DFT results

## amorphous HfO2 surface with an OH density of 6.7 nm⁻², reaction [C8H17S]* + HfCp(NMe2)3 → NMe2* + [C8H17S]Hf(C5H5)(NMe2)2 (HfCp(NMe2)3 = (cyclopentadienyl)tris(dimethylamido)hafnium) at a full inhibitor layer of 1-octanethiol (bound by OctSH + OH* → C8H17S* + H2O; 4.2 per nm²), less one molecule per cell,, 10 Pa gas pressure, 1.19 nm² cell
transition-state theory on HSE06-D3(BJ)//r2SCAN+rVV10 results
remark: not checked against measurements; from a constrained structure, not a true saddle; one patch of a glass that a learned potential made; the separated products may be too high; with estimated vibrations
log10 of the net rate per site in s⁻¹, ignoring competing reactions (150 °C): -13.6
log10 of the net rate per site in s⁻¹, ignoring competing reactions (250 °C): -12.4
log10 of the net rate per site in s⁻¹, ignoring competing reactions (350 °C): -11.5

## bare Ru(0001), reaction TiBr4 → TiBr3* + Br* at a full inhibitor layer of (dimethylamino)trimethylsilane (bound by SiMe3(NMe2) → SiC5H14N* + ½ H2; 1.9 per nm²), 1.57 nm² cell
optB88-vdW//r2SCAN+rVV10 results
remark: not checked against measurements; the inhibitors move aside, over an unknown barrier; the top may be a constrained point on the way into the layer
transition-state energy (relative to the separated reactants): -0.54 eV
shift of the transition-state energy by the inhibitor (inhibited less uninhibited surface, each at its best site): 3.06 eV

## Si(100)-(2×1), with one NH2 and one H on each dimer, and every NH2 on the same side of the row, reaction N-H* + HfCl4 → N-HfCl3* + HCl, 1.18 nm² cell
optB88-vdW//r2SCAN+rVV10 results
remark: not checked against measurements
reaction energy (from the separated reactants to the separated products): 0.38 eV

## bare Pt(111) slab, reaction Ru(tmm)(CO)3 → C7H5O3Ru* + H* (by C-H scission; Ru(tmm)(CO)3 = tricarbonyl(trimethylenemethane)ruthenium) at a full inhibitor layer of butylphosphonic acid (bound by BuPO3H2 → PC4H10O3* + ½ H2; 4.8 per nm²), less one molecule per cell,, 1.67 nm² of surface per supercell
r2SCAN+rVV10 results
remark: an unconfirmed saddle; the reference layer relaxed to a lower form
reacting C-H distance at the transition state: 1.51 Å
reacting H-Pt distance at the transition state: 1.65 Å
reacting C-Pt distance at the transition state: 2.00 Å

## bare TiN(100), reaction SiC3H9* + Cl* → SiC2H6Cl* + CH3* at a full inhibitor layer of chlorotrimethylsilane (bound by SiMe3Cl → SiC3H9* + Cl*; 2.2 per nm²), 1.78 nm² cell
transition-state theory on optB88-vdW//r2SCAN+rVV10 results
remark: r2SCAN+rVV10 missed its lab check on layers' densities and losses; with estimated vibrations
Arrhenius activation energy of the forward reaction (250 °C): 0.92 eV
log10 of the rate constant of the forward reaction in s⁻¹ (250 °C): 4.6
log10 of the forward rate per site in s⁻¹, ignoring the reverse reaction (250 °C): 4.6

## bare Cu(111) slab, reaction [C4H9S]* + Si(NCO)4 → NCO* + [C4H9S]Si(NCO)3 at a full inhibitor layer of butanethiol (bound by BuSH → C4H9S* + ½ H2; 6.1 per nm²), less one molecule per cell,, 10 Pa gas pressure, 1.48 nm² cell
transition-state theory on rev-vdW-DF2//r2SCAN+rVV10 results
remark: not checked against measurements; with estimated vibrations
Arrhenius activation energy of the reaction from the adsorbed state (250 °C): 2.19 eV
log10 of the rate constant of the reaction from the adsorbed state in s⁻¹ (250 °C): -9.3
log10 of the reverse rate constant in s⁻¹ (250 °C): -0.6
log10 of the reaction probability per collision (250 °C): -22.3

## germanium (100) surface, 2×1 dimer reconstruction, with one hydrogen atom on each dimer atom, reaction Ge-H* + Ru(EtCp)2 → Ge-Ru(EtCp)* + EtCpH (Ru(EtCp)2 = bis(ethylcyclopentadienyl)ruthenium), 1.28 nm² of surface per supercell
r2SCAN+rVV10 results
remark: not checked against measurements
reaction energy (from the separated reactants to the adsorbed products): 0.64 eV
reaction energy (from the separated reactants to the separated products): 1.89 eV
desorption energy of the gaseous product: 1.25 eV

## hydrogen-terminated 4H-SiC(0001) surface with one H bonded to each topmost Si, reaction Si-H* + Ru(PhEt)(Et-chd) → Si-Ru(PhEt)(Et-chd·H)* (Ru(PhEt)(Et-chd) = (1-ethyl-1,4-cyclohexadiene)(ethylbenzene)ruthenium), 0.98 nm² of surface per supercell
HSE06-D3(BJ)//r2SCAN+rVV10 results
remark: r2SCAN+rVV10 missed its lab check on barriers; a lower path may exist; its electronic state is in doubt; on the hexagonally stacked one of this polytype's two terraces; the path was followed in a higher electronic state; the saddle may be that of another motion
transition-state energy (relative to the separated reactants): 2.25 eV

## amorphous Al2O3 with 7.2 OH per nm², reaction butanal → butanal* (bound by its C and its O, with one of the surface's OH pulled off it and onto the C in the product's settled form), 1.11 nm² cell
r2SCAN+rVV10 results
remark: not checked against measurements; one patch of a glass that a learned potential made; the slab has a lower form
reaction energy (from the separated reactants to the adsorbed products, with the surface annealed): -1.04 eV

## amorphous SiO2 surface with an OH density of 4.1 nm⁻², H2O adsorbed on a full inhibitor layer of (dimethylamino)dimethyl(octyl)silane (bound by SiMe2(nOct)(NMe2) + H* → SiC10H23* + C2H7N; 2.8 per nm²), 1.45 nm² of surface per supercell
r2SCAN+rVV10 results
remark: one patch of a glass that a learned potential made; the reference surface relaxed to a lower form; the slab has a lower form
change in the cell's dipole moment on adsorption (positive if its positive end points outward): -0.17 e Å
zero-point correction to the adsorption energy: 0.07 eV
harmonic entropy of adsorption (250 °C, 1 bar): -122 J/(mol K)

## β-Si3N4(0001) with 6.0 Si-H/nm² and 6.0 NH/nm², (cyclopentadienyl)tris(dimethylamido)hafnium adsorbed, 10 Pa gas pressure, 1.50 nm² cell
transition-state theory on ωB97M-V//r2SCAN+rVV10 results
remark: not checked against measurements
log10 of the equilibrium fractional coverage by the intact molecule, ignoring reactions (250 °C): -6.8

## bare cubic TaN(100), distorted, MoO2Cl2 adsorbed on a full inhibitor layer of acetic acid (bound by AcOH → C2H3O2* + ½ H2; 5.2 per nm²), less one molecule per cell,, 10 Pa gas pressure, 1.54 nm² cell
transition-state theory on rev-vdW-DF2//r2SCAN+rVV10 results
remark: not checked against measurements; its electronic state is in doubt; the ideal slab's distortion is peculiar to this cell; with estimated vibrations
log10 of the equilibrium fractional coverage by the intact molecule, ignoring reactions (400 °C): 0.0

## bare W(110), ZrCl4 adsorbed on a full inhibitor layer of aniline (bound by aniline → C6H6N* + ½ H2; 2.7 per nm²), 1.48 nm² cell, gas at 10 Pa
transition-state theory on optB88-vdW//r2SCAN+rVV10 results
remark: not checked against measurements; with estimated vibrations
log10 of the equilibrium fractional coverage by the intact molecule, ignoring reactions (250 °C): -6.8

## bare Mo(110) slab, reaction MoF6 → MoF4* + F* + F* at a full inhibitor layer of ethanol (bound by EtOH → C2H5O* + ½ H2; 5.9 per nm²), less one molecule per cell,, 10 Pa gas pressure, 1.54 nm² cell
transition-state theory on r2SCAN+rVV10 results
remark: not checked against measurements; the inhibitors move aside, over an unknown barrier; the product can fall back, so it assumes a further step that takes 1 s; the reference layer relaxed to a lower form; with estimated vibrations
log10 of the net rate per site in s⁻¹, ignoring competing reactions (250 °C): 2.2
log10 of the net rate per site in s⁻¹, ignoring competing reactions (400 °C): 1.7
log10 of the net rate per site in s⁻¹, ignoring competing reactions (550 °C): 1.4

## amorphous TiO2 surface with an OH density of 4.1 nm⁻², reaction O-H* + Ru(dmpd)2 → O-Ru(dmpd)* + Hdmpd (Ru(dmpd)2 = bis(2,4-dimethylpentadienyl)ruthenium), 1.46 nm² of surface per supercell
HSE06-D3(BJ)//r2SCAN+rVV10 results
remark: not checked against measurements; one patch of a glass that a learned potential made
reaction energy (from the separated reactants to the separated products, with the surface annealed): 0.19 eV

## OH-terminated a-MoO3 (4.1 OH/nm²) as a model for molybdenum native oxide, reaction [C2H3O2]* + Ru(tmm)(CO)3 → [C2H3O2]Ru(tmm)(CO)2* + CO (Ru(tmm)(CO)3 = tricarbonyl(trimethylenemethane)ruthenium) at a full inhibitor layer of acetic acid (bound by AcOH + OH* → C2H3O2* + H2O; 4.1 per nm²), 10 Pa gas pressure, 1.46 nm² cell
transition-state theory on rev-vdW-DF2//r2SCAN+rVV10 results
remark: not checked against measurements; a structure isn't fully relaxed; from a constrained structure, not a true saddle; one patch of a glass that a learned potential made; the reference layer relaxed to a lower form; with estimated vibrations
log10 of the rate constant of the reaction from the adsorbed state in s⁻¹ (250 °C): -3.4

## Co native oxide surface model: wurtzite CoO(0001), 5.7 OH/nm², all bridging, MoCl5 adsorbed on a full inhibitor layer of butylphosphonic acid (bound by BuPO3H2 → PC4H10O3* + H*; 2.8 per nm²), less one molecule per cell,, 1.40 nm² of surface per supercell
transition-state theory on r2SCAN+rVV10 results
remark: not checked against measurements; its electronic state is in doubt; with estimated vibrations
Arrhenius activation energy of molecular desorption (400 °C): 2.37 eV
log10 of the prefactor of molecular desorption in s⁻¹ (400 °C): 17.7
log10 of the rate constant of molecular desorption in s⁻¹ (250 °C): -5.2
log10 of the rate constant of molecular desorption in s⁻¹ (400 °C): -0.1
log10 of the rate constant of molecular desorption in s⁻¹ (550 °C): 3.2

## bare Co(0001) slab, inhibitor layer of trimethoxy(propyl)silane (bound by Si(nPr)(OMe)3 → SiC6H15O3* + ½ H2), A = 1.47 nm², θ = 0.7 molecules nm⁻²
r2SCAN+rVV10 results
remark: a molecule has in effect broken
mean length of the Si-Co bonds to the surface: 2.22 Å
mean length of the C-Co bonds to the surface: 2.07 Å
mean length of the O-Co bonds to the surface: 2.13 Å
mean Bader charge of a molecule's largest adsorbed fragment: -0.50 e
change in the cell's dipole moment from the uninhibited surface (positive if its positive end points outward): 0.94 e Å

## bare C54-TiSi2(001), (benzene)(1,3-cyclohexadiene)ruthenium adsorbed, 1.57 nm² cell
optB88-vdW//r2SCAN+rVV10 results
remark: not checked against measurements; the adsorbed molecule has a nearly broken bond; the slab has a lower form
molecular adsorption energy (negative if bound): -3.09 eV

## Cu2O(100) with 5.6 bridging OH per nm² (a model of copper's native oxide), carrying the product of MoCp2H2 → MoH(C5H5)2* + H*, reaction MoH(C5H5)2* + H2 → MoH2(C5H5)* + CpH, 10 Pa gas pressure, 1.43 nm² cell
transition-state theory on HSE06-D3(BJ)//r2SCAN+rVV10 results
remark: not checked against measurements
log10 of the net rate per site in s⁻¹, ignoring competing reactions (150 °C): -21.0
log10 of the net rate per site in s⁻¹, ignoring competing reactions (250 °C): -16.5
log10 of the net rate per site in s⁻¹, ignoring competing reactions (350 °C): -13.4
log10 of the net rate per site in s⁻¹, ignoring competing reactions (450 °C): -11.1

## bare Mo(110) versus aminated monoclinic HfO2(001), with 3.8 bridging NH2 and 3.8 bridging OH per nm², initial uptake of Mo(CO)6 with no inhibitor, p_precursor = 10 Pa
transition-state theory on r2SCAN+rVV10 (no better than guessing on published processes) results
remark: this method missed its lab check on sticking probabilities; first steps on ideal surfaces, not a film's selectivity; the limits are for a further step that takes 1 s or no time; the slab has a lower form; this approach missed its lab check on selectivity; uptake on Mo(110) may be too high
lower limit of log10 of the uptake rate on Mo(110) over that on nitrided HfO2 (150 °C): 5.1
lower limit of log10 of the uptake rate on Mo(110) over that on nitrided HfO2 (250 °C): 5.2
lower limit of log10 of the uptake rate on Mo(110) over that on nitrided HfO2 (350 °C): 5.2
upper limit of log10 of the uptake rate on Mo(110) over that on nitrided HfO2 (150 °C): 12.9
upper limit of log10 of the uptake rate on Mo(110) over that on nitrided HfO2 (250 °C): 11.2
upper limit of log10 of the uptake rate on Mo(110) over that on nitrided HfO2 (350 °C): 10.0

## bare Rh(111), reaction Hf(NMe2)4 → Hf(NMe2)3* + NMe2* (Hf(NMe2)4 = tetrakis(dimethylamido)hafnium) at a full inhibitor layer of butanethiol (bound by BuSH → C4H9S* + ½ H2; 7.0 per nm²), less one molecule per cell,, 0.99 nm² cell, gas at 10 Pa
transition-state theory on optB88-vdW//r2SCAN+rVV10 results
remark: not checked against measurements; a surface atom is drawn up, over an unknown barrier; from a constrained structure, not a true saddle; its electronic state is in doubt; r2SCAN+rVV10's magnetism here may be an artefact; the final products' energy is unknown; the reference layer relaxed to a lower form; with estimated vibrations
log10 of the net rate per site in s⁻¹, ignoring competing reactions (150 °C): -68.8
log10 of the net rate per site in s⁻¹, ignoring competing reactions (250 °C): -56.9
log10 of the net rate per site in s⁻¹, ignoring competing reactions (350 °C): -48.9